Relaxed structures from a DFT study of Se on Ge's site at the 90° Shockley partial in Ge (Fd-3m)

They can include metastable forms and reference structures, such as a clean host or a free molecule. Learned potentials proposed many of the starting structures, and made any amorphous part.

The defect in the dipole's cell (Ge575Se), relaxed in r2SCAN:
576
Lattice="19.6782 -19.7375 0.0104 21.9969 19.7375 -0.0297 0 0 16.0607" pbc="T T T"
Ge 20.505 -16.852 0.016
Ge 22.786 -16.015 0.013
Ge 15.736 -13.563 0.015
Ge 22.695 -13.558 0.011
Ge 18.054 -12.735 0.017
Ge 24.973 -12.691 0.008
Ge 11.017 -10.297 0.02
Ge 18.022 -10.269 0.013
Ge 24.945 -10.25 0.004
Ge 20.344 -9.451 0.01
Ge 20.374 -6.989 0.011
Ge 27.267 -6.994 -0.004
Ge 15.733 -6.159 0.005
Ge 22.698 -6.165 0.007
Ge 29.574 -6.191 0.018
Ge 8.617 -6.141 0.008
Ge 15.833 -3.69 0.004
Ge 22.804 -3.705 0.008
Ge 29.608 -3.746 0.028
Ge 3.829 -2.872 0.017
Ge 18.206 -2.882 0.004
Ge 25.136 -2.883 0
Ge 18.521 -0.43 0.009
Ge 1.128 0.42 0.03
Ge 20.855 0.413 -0.009
Ge 35.528 2.822 0.007
Ge 7.672 2.919 -0.007
Ge 21.155 2.864 0.002
Ge 14.356 3.018 0.014
Ge 30.626 3.581 0.045
Ge 23.502 3.694 0
Ge 37.828 3.71 -0.002
Ge 16.659 3.761 0.001
Ge 30.655 6.084 0.017
Ge 16.718 6.197 0.004
Ge 23.616 6.156 0.002
Ge 33.002 6.935 -0.007
Ge 19.023 7.003 -0.001
Ge 25.955 6.972 0.001
Ge 25.992 9.442 -0.001
Ge 12.155 9.457 -0.014
Ge 19.046 9.451 -0.003
Ge 14.454 10.255 0.023
Ge 21.347 10.285 -0.007
Ge 28.323 10.262 0.009
Ge 21.318 12.742 -0.013
Ge 28.296 12.74 -0.006
Ge 16.719 13.509 -0.018
Ge 23.621 13.57 -0.012
Ge 23.523 16.031 -0.015
Ge 18.892 16.841 -0.015
Ge 3.493 -0.409 0.08
Ge 7.95 0.452 0.068
Ge 14.432 12.687 0.055
Ge 31.919 -2.984 0.155
Ge 13.924 0.64 0.273
Ge 32.48 -0.643 0.685
Ge 11.604 0.649 1.301
Ge 34.791 -0.629 1.724
Ge 11.041 3.001 1.838
Ge 12.2 -6.082 1.944
Ge 12.235 -3.577 1.872
Ge 24.341 0.402 1.939
Ge 8.715 7.068 1.936
Ge 17.048 -16.849 2.023
Ge 19.341 -16.012 2.026
Ge 19.235 -13.555 2.021
Ge 26.123 -13.525 1.999
Ge 14.507 -12.794 2.023
Ge 21.537 -12.73 2.017
Ge 14.509 -10.298 2.012
Ge 21.503 -10.274 2.014
Ge 28.372 -10.248 1.981
Ge 16.845 -9.462 2.024
Ge 30.684 -9.494 2
Ge 9.844 -9.436 2.027
Ge 23.805 -9.44 2.015
Ge 30.681 -7.076 2.008
Ge 16.876 -6.983 2.024
Ge 23.833 -6.989 2.014
Ge 9.848 -6.926 2.011
Ge 19.221 -6.171 2.02
Ge 26.142 -6.173 2.007
Ge 5.034 -3.684 2.03
Ge 19.327 -3.705 2.022
Ge 26.236 -3.721 2.008
Ge 35.219 -3.019 2.008
Ge 21.675 -2.879 2.012
Ge 28.546 -2.913 2.045
Ge 7.356 -2.824 2.04
Ge 14.678 -2.816 1.989
Ge 28.806 -0.452 1.963
Ge 21.968 -0.425 1.991
Ge 17.491 0.421 2.038
Ge 39.367 0.426 1.985
Ge 4.265 2.889 2.013
Ge 17.718 2.878 2.013
Ge 24.662 2.855 1.994
Ge 34.176 3.533 2.004
Ge 27.055 3.642 1.99
Ge 20.041 3.701 2.009
Ge 6.509 3.771 1.979
Ge 13.27 3.897 1.995
Ge 27.134 6.124 1.996
Ge 34.164 6.054 1.996
Ge 20.147 6.158 2.004
Ge 13.296 6.302 2.008
Ge 29.495 6.92 2.039
Ge 15.605 7.034 2.011
Ge 22.466 6.99 2.004
Ge 29.514 9.425 2.013
Ge 15.608 9.461 2.023
Ge 22.505 9.453 2.002
Ge 17.901 10.282 2.004
Ge 24.825 10.282 2
Ge 17.864 12.725 2.004
Ge 24.8 12.749 1.996
Ge 20.15 13.559 1.996
Ge 27.119 13.584 2
Ge 20.05 16.011 1.989
Ge 22.328 16.853 1.989
Ge 22.015 19.315 2
Ge 32.968 -6.28 2.101
Ge 15.178 -0.386 2.083
Ge 4.67 0.438 2.085
Ge 31.719 2.758 2.116
Ge 32.954 -3.857 2.162
Ge 7.084 -0.353 2.193
Ge 31.098 0.353 2.42
Ge 11.741 -0.358 3.603
Ge 35.756 0.357 3.827
Ge 11.13 -2.765 3.907
Ge 38.171 -0.429 3.932
Ge 27.663 0.379 3.941
Ge 9.886 3.855 3.859
Ge 9.871 6.277 3.92
Ge 20.514 -16.847 4.032
Ge 22.792 -16.007 4.031
Ge 15.729 -13.583 4.024
Ge 22.691 -13.558 4.024
Ge 18.049 -12.749 4.026
Ge 24.978 -12.727 4.017
Ge 11.013 -10.304 4.027
Ge 18.024 -10.283 4.025
Ge 24.938 -10.284 4.017
Ge 20.344 -9.461 4.023
Ge 27.23 -9.467 3.999
Ge 13.34 -9.428 4.01
Ge 20.376 -7 4.022
Ge 27.233 -7.041 4.012
Ge 13.353 -6.924 3.986
Ge 29.542 -6.307 4.013
Ge 22.696 -6.168 4.02
Ge 8.686 -6.054 4.029
Ge 15.715 -6.131 4.029
Ge 29.57 -3.903 4.028
Ge 36.333 -3.768 4.042
Ge 22.8 -3.712 4.016
Ge 15.789 -3.649 4.035
Ge 8.671 -3.533 4.019
Ge 3.8 -2.881 4.026
Ge 18.183 -2.866 4.031
Ge 25.123 -2.889 4.01
Ge 3.476 -0.418 4.033
Ge 25.35 -0.433 3.985
Ge 1.149 0.428 4.009
Ge 20.873 0.411 4.033
Ge 28.168 2.81 4.036
Ge 35.491 2.827 3.982
Ge 14.291 2.906 3.977
Ge 21.167 2.865 4.011
Ge 7.621 3.018 4.012
Ge 16.604 3.708 4.015
Ge 23.516 3.691 4.002
Ge 37.812 3.686 3.993
Ge 16.695 6.161 4.015
Ge 23.627 6.159 4
Ge 33.001 6.924 4.014
Ge 19.004 6.981 4.005
Ge 25.97 6.977 4
Ge 12.158 7.072 4.012
Ge 19.034 9.433 4.007
Ge 12.146 9.49 4.018
Ge 26.01 9.457 3.996
Ge 14.458 10.246 4.036
Ge 21.333 10.276 4.005
Ge 28.347 10.296 4.011
Ge 21.308 12.732 4.004
Ge 28.343 12.793 4
Ge 16.716 13.526 4.021
Ge 23.609 13.561 3.997
Ge 23.504 16.018 3.994
Ge 18.897 16.858 3.993
Ge 18.5 -0.413 4.085
Ge 14.034 0.445 4.061
Ge 30.611 3.572 4.15
Ge 30.648 6.077 4.08
Ge 14.446 12.667 4.074
Ge 31.798 -3.006 4.184
Ge 8.05 0.63 4.296
Ge 31.236 -0.654 4.722
Ge 10.359 0.639 5.337
Ge 28.916 -0.647 5.751
Ge 39.348 0.412 5.94
Ge 10.92 2.98 5.866
Ge 17.02 -16.862 6.034
Ge 19.322 -16.026 6.038
Ge 19.224 -13.566 6.037
Ge 26.122 -13.509 6.039
Ge 14.554 -12.742 6.031
Ge 21.529 -12.742 6.034
Ge 14.528 -10.264 6.016
Ge 21.493 -10.285 6.033
Ge 28.383 -10.259 6.001
Ge 23.795 -9.458 6.025
Ge 30.682 -9.461 6.036
Ge 9.845 -9.443 6.036
Ge 16.861 -9.448 6.029
Ge 16.89 -6.979 6.025
Ge 23.815 -7.011 6.028
Ge 30.677 -7.04 6.045
Ge 9.848 -6.937 6.032
Ge 19.231 -6.169 6.028
Ge 26.121 -6.206 6.019
Ge 12.194 -6.089 6.01
Ge 26.181 -3.77 6.023
Ge 5.017 -3.703 6.022
Ge 19.34 -3.709 6.026
Ge 12.22 -3.587 5.981
Ge 28.483 -3.025 6.009
Ge 21.687 -2.878 6.026
Ge 35.168 -2.918 6.027
Ge 7.319 -2.818 6.015
Ge 21.984 -0.427 6.035
Ge 34.892 -0.45 5.952
Ge 24.317 0.414 6.015
Ge 4.271 2.903 6.027
Ge 17.701 2.869 6.024
Ge 24.639 2.867 6.021
Ge 13.23 3.74 5.995
Ge 20.034 3.688 6.015
Ge 27.012 3.682 6.022
Ge 34.316 3.664 6.027
Ge 6.52 3.795 6.04
Ge 20.139 6.149 6.007
Ge 34.232 6.141 6.017
Ge 13.263 6.185 6.003
Ge 27.118 6.151 6.016
Ge 8.731 7.047 5.955
Ge 15.569 6.986 6.023
Ge 22.461 6.973 6.006
Ge 15.581 9.426 6.039
Ge 22.514 9.436 5.991
Ge 29.507 9.45 6.026
Ge 17.882 10.251 6.007
Ge 24.829 10.276 6.002
Ge 17.867 12.693 6.014
Ge 24.798 12.742 5.996
Ge 20.141 13.57 6
Ge 27.115 13.569 6.005
Ge 20.055 16.029 6.003
Ge 22.339 16.858 6.003
Ge 22.037 19.324 5.979
Ge 32.975 -6.266 6.087
Ge 32.952 -3.844 6.143
Ge 14.632 -2.816 6.068
Ge 6.804 -0.38 6.125
Ge 4.501 0.436 6.064
Ge 17.319 0.424 6.094
Ge 31.993 2.798 6.139
Ge 29.47 6.961 6.054
Ge 14.892 -0.349 6.201
Ge 32.613 0.386 6.436
Ge 10.227 -0.389 7.615
Ge 10.851 -2.801 7.912
Ge 27.947 0.34 7.853
Ge 36.037 0.384 7.927
Ge 9.89 3.842 7.908
Ge 21.271 10.341 7.899
Ge 20.505 -16.851 8.047
Ge 22.787 -16.015 8.044
Ge 15.736 -13.564 8.046
Ge 22.695 -13.558 8.041
Ge 18.054 -12.735 8.047
Ge 24.974 -12.692 8.038
Ge 11.011 -10.297 8.047
Ge 18.022 -10.269 8.043
Ge 24.947 -10.25 8.035
Ge 13.347 -9.454 8.027
Ge 20.344 -9.45 8.041
Ge 27.248 -9.433 8.009
Ge 13.377 -6.966 8.002
Ge 20.374 -6.988 8.041
Ge 27.268 -6.994 8.027
Ge 15.731 -6.16 8.034
Ge 22.698 -6.165 8.037
Ge 29.574 -6.191 8.048
Ge 8.618 -6.14 8.037
Ge 36.32 -3.791 8.009
Ge 8.529 -3.663 8.024
Ge 15.831 -3.691 8.034
Ge 22.804 -3.703 8.037
Ge 3.832 -2.867 8.046
Ge 18.204 -2.882 8.034
Ge 25.136 -2.88 8.029
Ge 18.518 -0.431 8.039
Ge 25.52 -0.436 7.959
Ge 38.341 -0.43 7.985
Ge 20.853 0.412 8.02
Ge 28.214 2.808 7.986
Ge 35.526 2.822 8.037
Ge 7.673 2.921 8.023
Ge 21.149 2.864 8.029
Ge 14.354 3.017 8.043
Ge 23.499 3.688 8.031
Ge 37.828 3.708 8.027
Ge 16.657 3.758 8.03
Ge 23.624 6.147 8.003
Ge 30.655 6.085 8.045
Ge 16.712 6.195 8.033
Ge 9.864 6.263 7.964
Ge 33.001 6.935 8.022
Ge 12.163 7.037 8.006
Ge 19.022 6.992 8.016
Ge 25.963 6.966 8.033
Ge 19.012 9.44 8.026
Ge 26.002 9.436 8
Ge 12.155 9.457 8.014
Ge 14.452 10.256 8.049
Ge 28.329 10.267 8.038
Ge 28.295 12.745 8.02
Ge 21.317 12.782 8.015
Ge 16.714 13.512 8.009
Ge 23.631 13.577 8.004
Ge 23.524 16.038 8.013
Ge 18.891 16.842 8.011
Ge 29.609 -3.746 8.058
Ge 3.494 -0.405 8.109
Ge 1.127 0.421 8.059
Ge 7.951 0.455 8.097
Ge 30.625 3.582 8.072
Ge 14.428 12.687 8.085
Ge 31.919 -2.984 8.185
Ge 13.924 0.639 8.304
Ge 32.481 -0.643 8.714
Ge 11.603 0.649 9.331
Ge 34.791 -0.629 9.755
Ge 12.229 -3.581 9.901
Ge 11.041 3.001 9.868
Ge 26.124 -13.524 10.029
Ge 21.537 -12.73 10.047
Ge 14.504 -10.297 10.043
Ge 21.503 -10.274 10.044
Ge 28.375 -10.248 10.012
Ge 30.687 -9.494 10.031
Ge 23.806 -9.439 10.045
Ge 30.681 -7.076 10.039
Ge 23.833 -6.988 10.044
Ge 9.845 -6.928 10.041
Ge 26.143 -6.17 10.036
Ge 12.197 -6.084 9.975
Ge 26.235 -3.718 10.039
Ge 35.218 -3.018 10.039
Ge 21.674 -2.878 10.042
Ge 14.671 -2.822 10.019
Ge 28.806 -0.451 9.993
Ge 21.966 -0.424 10.021
Ge 24.339 0.401 9.969
Ge 39.367 0.423 10.017
Ge 4.266 2.89 10.044
Ge 17.706 2.861 10.042
Ge 24.66 2.855 10.026
Ge 34.174 3.532 10.034
Ge 27.056 3.636 10.021
Ge 20.028 3.677 10.041
Ge 6.51 3.771 10.009
Ge 13.271 3.896 10.025
Ge 20.111 6.131 10.033
Ge 27.141 6.117 10.025
Ge 34.162 6.054 10.026
Ge 13.296 6.302 10.039
Ge 22.451 6.829 10.041
Ge 15.606 7.033 10.042
Ge 8.716 7.068 9.966
Ge 29.511 9.425 10.045
Se 22.497 9.465 10.034
Ge 17.889 10.29 10.032
Ge 24.977 10.352 10.033
Ge 17.855 12.732 10.033
Ge 24.811 12.793 10.025
Ge 20.139 13.57 10.023
Ge 27.138 13.6 10.031
Ge 20.049 16.021 10.019
Ge 22.33 16.853 10.019
Ge 22.016 19.316 10.03
Ge 17.047 -16.851 10.054
Ge 19.341 -16.012 10.056
Ge 19.235 -13.555 10.051
Ge 14.506 -12.794 10.052
Ge 16.841 -9.463 10.053
Ge 9.841 -9.437 10.057
Ge 16.874 -6.983 10.054
Ge 32.968 -6.28 10.132
Ge 19.22 -6.171 10.05
Ge 5.042 -3.669 10.059
Ge 19.325 -3.704 10.053
Ge 28.547 -2.913 10.075
Ge 7.365 -2.815 10.071
Ge 15.172 -0.396 10.113
Ge 4.672 0.439 10.115
Ge 17.481 0.409 10.069
Ge 31.714 2.76 10.147
Ge 29.499 6.92 10.07
Ge 15.6 9.46 10.053
Ge 32.953 -3.857 10.193
Ge 7.089 -0.347 10.223
Ge 31.099 0.353 10.449
Ge 11.74 -0.357 11.634
Ge 11.131 -2.765 11.939
Ge 35.756 0.355 11.859
Ge 9.887 3.855 11.89
Ge 24.978 -12.726 12.048
Ge 24.938 -10.284 12.047
Ge 27.231 -9.466 12.029
Ge 13.337 -9.429 12.042
Ge 27.233 -7.039 12.042
Ge 13.351 -6.924 12.017
Ge 29.542 -6.307 12.044
Ge 22.695 -6.168 12.05
Ge 22.799 -3.711 12.046
Ge 25.121 -2.887 12.041
Ge 25.348 -0.431 12.018
Ge 38.171 -0.432 11.965
Ge 1.149 0.429 12.04
Ge 27.662 0.379 11.972
Ge 35.489 2.826 12.013
Ge 14.291 2.904 12.009
Ge 21.163 2.862 12.046
Ge 7.621 3.02 12.044
Ge 16.602 3.703 12.045
Ge 23.515 3.678 12.039
Ge 37.811 3.686 12.022
Ge 16.69 6.157 12.048
Ge 9.872 6.278 11.95
Ge 33.001 6.924 12.045
Ge 19.003 6.967 12.047
Ge 25.981 6.97 12.028
Ge 12.159 7.072 12.044
Ge 19.003 9.419 12.032
Ge 28.359 10.301 12.049
Ge 21.311 12.767 12.028
Ge 28.345 12.796 12.035
Ge 23.622 13.567 12.04
Ge 23.506 16.025 12.027
Ge 18.896 16.855 12.028
Ge 20.514 -16.847 12.062
Ge 22.792 -16.007 12.061
Ge 15.728 -13.583 12.054
Ge 22.691 -13.557 12.055
Ge 18.048 -12.749 12.057
Ge 11.009 -10.303 12.061
Ge 18.022 -10.283 12.055
Ge 20.343 -9.46 12.052
Ge 20.375 -6.999 12.052
Ge 8.689 -6.052 12.061
Ge 15.713 -6.132 12.06
Ge 29.569 -3.902 12.058
Ge 36.332 -3.768 12.073
Ge 15.787 -3.651 12.065
Ge 8.673 -3.53 12.05
Ge 3.804 -2.877 12.058
Ge 18.181 -2.868 12.062
Ge 3.477 -0.415 12.064
Ge 18.497 -0.416 12.116
Ge 14.033 0.443 12.091
Ge 20.871 0.407 12.066
Ge 28.169 2.808 12.068
Ge 23.64 6.145 12.062
Ge 30.649 6.076 12.113
Ge 12.148 9.49 12.05
Ge 26.026 9.451 12.055
Ge 14.46 10.246 12.071
Ge 14.445 12.667 12.106
Ge 16.714 13.527 12.055
Ge 31.798 -3.005 12.215
Ge 30.611 3.572 12.185
Ge 21.261 10.327 12.166
Ge 8.052 0.633 12.329
Ge 31.236 -0.653 12.753
Ge 10.36 0.64 13.369
Ge 28.916 -0.647 13.782
Ge 10.921 2.981 13.898
Ge 14.527 -10.264 14.047
Ge 28.383 -10.258 14.031
Ge 26.12 -6.206 14.05
Ge 12.195 -6.09 14.042
Ge 12.221 -3.588 14.013
Ge 28.483 -3.025 14.04
Ge 7.32 -2.818 14.047
Ge 34.892 -0.451 13.985
Ge 39.348 0.412 13.973
Ge 13.231 3.74 14.026
Ge 34.232 6.14 14.048
Ge 13.264 6.185 14.034
Ge 8.731 7.047 13.986
Ge 24.832 10.276 14.048
Ge 17.869 12.691 14.042
Ge 24.799 12.742 14.043
Ge 20.145 13.564 14.046
Ge 27.116 13.569 14.041
Ge 20.056 16.026 14.039
Ge 22.34 16.858 14.038
Ge 22.037 19.323 14.011
Ge 17.019 -16.861 14.065
Ge 19.321 -16.026 14.068
Ge 19.224 -13.566 14.067
Ge 26.122 -13.508 14.07
Ge 14.554 -12.741 14.062
Ge 21.528 -12.742 14.064
Ge 21.492 -10.285 14.063
Ge 23.794 -9.458 14.054
Ge 30.682 -9.46 14.067
Ge 9.848 -9.443 14.074
Ge 16.86 -9.448 14.06
Ge 16.89 -6.979 14.055
Ge 23.815 -7.01 14.058
Ge 30.677 -7.04 14.076
Ge 9.849 -6.937 14.065
Ge 32.976 -6.265 14.119
Ge 19.231 -6.17 14.059
Ge 26.18 -3.77 14.053
Ge 5.018 -3.702 14.055
Ge 19.34 -3.71 14.056
Ge 21.687 -2.879 14.057
Ge 35.168 -2.919 14.059
Ge 14.633 -2.817 14.099
Ge 21.984 -0.429 14.067
Ge 4.501 0.436 14.097
Ge 17.318 0.424 14.126
Ge 24.317 0.411 14.051
Ge 4.27 2.903 14.058
Ge 17.701 2.868 14.056
Ge 24.644 2.862 14.057
Ge 20.035 3.687 14.05
Ge 27.013 3.68 14.054
Ge 34.316 3.664 14.06
Ge 6.52 3.795 14.072
Ge 20.139 6.148 14.054
Ge 27.118 6.151 14.056
Ge 15.57 6.986 14.058
Ge 22.463 6.97 14.052
Ge 29.472 6.959 14.087
Ge 15.584 9.425 14.074
Ge 22.519 9.433 14.062
Ge 29.513 9.447 14.065
Ge 17.887 10.248 14.053
Ge 32.952 -3.844 14.174
Ge 6.804 -0.38 14.155
Ge 14.892 -0.349 14.231
Ge 31.995 2.797 14.172
Ge 32.613 0.385 14.468
Ge 10.228 -0.389 15.646
Ge 10.852 -2.801 15.945
Ge 27.947 0.341 15.885
Ge 9.888 3.842 15.939
Ge 27.246 -9.433 16.039
Ge 13.38 -6.966 16.033
Ge 36.322 -3.793 16.041
Ge 25.522 -0.44 15.993
Ge 38.34 -0.431 16.018
Ge 36.038 0.384 15.958
Ge 28.215 2.808 16.019
Ge 9.863 6.263 15.994
Ge 12.162 7.037 16.036
Ge 13.35 -9.453 16.06
Ge 8.529 -3.665 16.055
